Calculated properties

[N12] NbRh, slab cut parallel to the (101) plane, with a thickness of about 11 Å: electron work function = 3.96 eV
[r2SCAN+SOC] ScAuGa (11-20) surface (P6_3/mmc), 6.6 Å slab: electron work function = 4.52 eV
[r2SCAN] Ta3NbC (C2/m), (110) surface, 12.5 Å film: electron work function = 3.50 eV
[PBEsol] PtPd5 (C2/m), (010) surface, 4.1 Å film: electron work function = 4.82 eV
[optPBE-vdW] Ti5Mo (001) surface (P-1), 19.8 Å slab: electron work function = 4.38 eV
[HSE06] Au2SnBi (100) surface (Pmmn), 11.0 Å slab: electron work function = 4.37 eV
[r2SCAN+D3(BJ)+SOC] ZrTaW2C4 (010) surface (P2_1/m), 7.8 Å slab: electron work function = 3.97 eV
[LDA] YSc2Ir3 (110) surface (P4/mmm), 4.6 Å slab: electron work function = 4.12 eV